With MS-PBEl, we obtain for Y6AsPTe4 (P21/m) (2 + 2 superlattice) (remark: doubtful: it includes the strain energy of another functional's geometry) an energy of formation of -1.5 eV/atom.
Calculations on Au3InBi2 (I4/mmm) with r²SCAN yield an energy of formation of 0.0 eV/atom.